DFT results

ωB97M-V//ωB97X-D3(BJ) run on gas-phase dissociation Ta(NtBu)(NMe2) → Ta(NtBu) + NMe2 (remark: not checked against measurements) finished: bond strength (BDE, 0 K) = 3.66 eV